DFT results

Calculations on the Mg_Ga–Cd_Ga complex in hexagonal GaN (charge -1, spin 1/2, about Cs symmetry, nucleus: Ga with 4 N at 1.92 to 1.97 Å, 4.43 Å from the atom with the most spin, mean of 2 alike) with PBEsol on HSE06 geometries (remark: the isotropic part lacks core polarization) yield an isotropic ⁶⁹Ga hyperfine coupling a of -11.9 MHz and an axial ⁶⁹Ga hyperfine coupling b (A∥ = a + 2b) of 1.22 MHz.